DFT results

Within r2SCAN+U, BaFe2(PO4)2 (P1) is found to have a u_rms(P) along a at 298 K of 0.065 Å, a u_rms(P) along b at 298 K of 0.065 Å, an rms displacement of P along c at 298 K of 0.076 Å, a u_rms(O) along a at 298 K of 0.086 Å, a u_rms(O) along b at 298 K of 0.085 Å and an rms displacement of O along c at 298 K of 0.097 Å.

Holes in the valence band of Mg2Ba3Sb4 (C2/m, #12) was studied in HSE06 + spin-orbit coupling, where its Seebeck coefficient at 300 K and a carrier concentration of 1e+21 cm⁻³ equals 10 μV/K.

Within DFT (r2SCAN), the 197Au Mössbauer spectrum of Au2Pt7Ba3 (R-3m, #166) is found to have a quadrupole splitting (QS) at the Au site of -2.99 mm/s, a Vzz(Au) of -28.2 ×10²¹ V/m² and an EFG asymmetry (Au) of 0.00.

Fe2ZnBa2F14 (Pc, #7) was studied in r2SCAN+U, where its theoretical VBM–CBM gap equals 0.54 eV.

Within r2SCAN with HSE06 band edges, Cr at an interstitial site (Cr_i) in rhombohedral TiBaO3 (in the growth limit that most favours this defect) (remark: further charges may be stable) is found to have a defect formation energy at mid-gap of 1.16 eV.

The 197Au Mössbauer spectrum of KAuC2 (P4/mmm) was studied in DFT (r2SCAN), where its quadrupole splitting (QS) at the Au site equals -10.60 mm/s, its Vzz(Au) equals -99.9 ×10²¹ V/m² and its EFG asymmetry (Au) equals 0.00.

MnNaK2F6 (I4/mmm, #139) was studied in r2SCAN+U shifted to the HSE06 gap, where its energy at which direct absorption first reaches 10 per micrometre equals 7.13 eV.

Al6Fe5Mn (Cmmm, #65) was studied in r2SCAN + spin-orbit coupling, where its μ_orb of Mn (spins ∥ b) equals 0.017 μB and its μ_orb of Mn (spins ∥ a) equals 0.018 μB.

HfC2N4 (Pbcn, #60) (300 K) was studied in DFT (r2SCAN), where its 100 × τ_4ph⁻¹/τ_total⁻¹ for heat-carrying modes equals 7 and its percentage of lattice thermal conductivity from wave-like tunnelling equals 13.

Interstitial Zn (Zn_i) in zinc blende ZnO (in the growth limit that most favours this defect) was studied in r2SCAN with HSE06 band edges (remark: further charges may be stable), where its defect formation energy at mid-gap equals 0.67 eV.

A substitutional Ni impurity at the Si site (Ni_Si) in amorphous SiN1.333 (mean value for the sites sampled) was studied in hybrid DFT (HSE06) (remark: this method missed its lab check in oxides; a learned potential made the glass; only 1 of 6 sites gave a value), where its vertical transition level (0 → +1) relative to the valence band maximum equals -0.15 eV, its vertical transition level (0 → +1), depth below the conduction band minimum equals 4.26 eV, its vertical transition level (-1 → 0) relative to the valence band maximum equals -0.02 eV and its vertical transition level (-1 → 0), depth below the conduction band minimum equals 4.21 eV.

Within r2SCAN+rVV10, GaNiBa2 (R3m, #160) is found to have a Vzz(Ni) of 3.85 ×10²¹ V/m², an EFG asymmetry (Ni) of 0.35, an unsigned quadrupole coupling constant (QCC) of Ni of 15.1 MHz, a highest zero-field quadrupole resonance frequency of the Ni nuclei of 7.70 MHz, a Vzz(Ga) of 6.28 ×10²¹ V/m² and an EFG asymmetry (Ga) of 0.35.